- reaction Mo(OH)F4* + H* → MoF4* + H2O* on the Mo(110) surface: optB88-vdW//rev-vdW-DF2 (remark: this method puts whole depositions too far uphill) surface reaction energy ΔE, each adsorbate in its own cell 0.93 eV